First-principles data

formula  symmetry  system  functional  remark  result
interstitial F in amorphous InGaZnO4  -  at a site where it rests at charge -1 as a fluoride ion, with F bonded to In at 2.08 Å, In at 2.15 Å, Fermi level at the conduction band minimum, against ½F2  HSE06  a learned potential made the glass; not checked against measurements; one site in one model  formation energy (charge -1) -2.88 eV
a free-standing (100) film of 8 cation layers cut from anatase (I41/amd) TiO2  -  2×1 cell, with 7 H2O taken up on each face per 72 Å² cell  one-shot HSE06 on r²SCAN+rVV10 orbitals and geometries  not checked against measurements; some molecules are loosely bound and turn easily; sensitive to the arrangement of H; one-shot gaps come out too wide in this compound; the k-mesh can miss a band edge  electron affinity (mean of both faces) 3.07 eV; computed band gap (counting any surface states) 4.26 eV
β-phase Si3N4(0001) with mixed surface termination, 6.0 NH2 plus 6.0 NH per nm²  -  etch step (*N)2(*NH)Si(NH2) + HF(g) + HF(g) → (*N)2SiF(NH2)···*NH2 + HF(g) (HF adding across the Si-N back bond (to *NH), with a second HF as the proton's relay), 1.50 nm² cell  r²SCAN+rVV10  the saddle covers only part of the step  Bader charge of the reacting Si atom at the transition state 3.21 e; Bader charge of the reacting N atom at the transition state -1.97 e
dissociative attachment of a free electron to GaF(OH)2 (gas phase, products Ga(OH)2⁻ and F)  -  -  CCSD(T)//ωB97X-D3(BJ)  not checked against measurements  thermochemical threshold energy at 0 K 3.35 eV
gas-phase abstraction pathway from SnCl2 + H to SnCl + HCl  -  -  ωB97X-D3(BJ)  -  Hirshfeld charge on the Sn in the first product 0.26 e; H-Cl distance (new bond in the second product) 1.28 Å; H-Cl Mayer bond order (new bond in the second product) 0.99
(2×2)-O_fcc/Ir(111) at θ_O = 0.25  -  N atom (bonded to 2 C and Si) of intact adsorbed SiMe3(NMe2), coverage 0.98 per nm²  r²SCAN+rVV10  at best metastable, as a reacted form is lower  shortest bond length N-C 1.38 Å; longest bond length N-C 1.46 Å; bond length N-Si 1.78 Å; height above the adsorbate-free surface's top heavy atom 2.5 Å
AuAl  P21/m  0.2 at.% excess Au, cell with β = 92°  r²SCAN + dilute-defect thermodynamics  this method missed its lab check on diffusion in compounds  effective activation energy at 300 °C of diffusion by the Al vacancy, formation plus migration (across (001)) 1.13 eV; effective activation energy at 300 °C of diffusion by the Au interstitial, formation plus migration (across (001)) 2.33 eV
gaseous ZrF4(AsH3)  -  name: (arsine)tetrafluorozirconium  ωB97M-V without VV10//ωB97X-D3(BJ)  -  dipole moment 3.97 D
3C-SiC  -  F-for-C substitution (F_C), charge +3, no free-carrier scattering, 1e20 defects/cm³  HSE06 (partly with r²SCAN force constants) + T-matrix and Boltzmann transport  the same calculation in r2SCAN missed its lab check on dopants that give free carriers; the defect's scattering is probably a little low; rough, as a distortion around the defect is nearly unstable  lattice thermal conductivity at 300 K (with only the defect's force-constant change) 230 W/(m K)
gas-phase abstraction Ni(tmeda)Cl2 + H → Ni(CH3N(CH3)CH2CHN(CH3)CH3)Cl2 + H2  -  tmeda: tetramethylethylenediamine  PW6B95-D3(BJ)//ωB97X-D3(BJ)  the same calculation in ωB97M-V missed its lab check on activation energies; spin-contaminated  activation enthalpy at 298 K (from separated reactants, doublet path) 33.6 kJ/mol
perovskite-phase SrTiO3 with Ba occupying 1 of the Sr sites in 4 formula units  -  (001) film at -3% biaxial strain, space group Cmm2, pseudocubic axes a ≤ b  r²SCAN+rVV10  not checked against measurements; for one orientation of the dopants; the cell is polar, so this may be a frozen ferroelectric's response; omits the quantum motion that keeps real SrTiO3 non-polar; includes local shifts around the defects  ionic polarization from formal charges 27.2 μC/cm²
bare C54-TiSi2(001)  -  reacted AlCl3 (inserted into a surface bond), coverage 0.64 per nm²  r²SCAN on r²SCAN+rVV10 geometries  the thin slab distorts; the surface is metastable, as it has a lower form; other products may be lower  work function with the adsorbate 4.27 eV
(111) face of bare copper  -  ordered monolayer of the alkyne C14H26 (R-C≡CH → RCC* + ½ H2, R = dodecyl)  rev-vdW-DF2  not checked against measurements; a small difference, which magnifies errors  reaction energy per added molecule (on going from 3.64 to 4.55 per nm², negative if favourable) -1.5 eV; reaction energy per added molecule (on going from 4.55 to 5.21 per nm², negative if favourable) -1.5 eV
TiAl3  I4/mmm, tetragonal  O interstitial (O_i), under 1 bar each of H2O and H2, if no compound forms  r2SCAN  not checked against measurements  log10 of the solubility in O atoms per host atom (100 °C) -2.3
SiF2I2* on Si-terminated Mo3Si(110)  -  -  optB88-vdW//rev-vdW-DF2  the same calculation in rev-vdW-DF2 missed its lab check; some starts fell apart, so it may be short-lived  adsorption energy (negative if bound) -1.73 eV; formation energy (against HF(g), SiH4(g), HI(g) and H2(g)) -5.62 eV
amorphous HfO2 surface bearing 6.7 OH groups per nm²  -  HfCl4 adsorbed on a full inhibitor layer of trimethoxy(phenyl)silane (bound by SiPh(OMe)3 + H* → SiC8H11O2* + CH4O; 2.5 per nm²), less one molecule per cell,, 1.19 nm² cell, gas at 10 Pa  transition-state theory on r²SCAN+rVV10  not checked against measurements; one patch of a glass that a learned potential made; the reference layer relaxed to a lower form; with estimated vibrations  log10 of the equilibrium fractional coverage by the intact molecule, ignoring reactions (250 °C) 0.0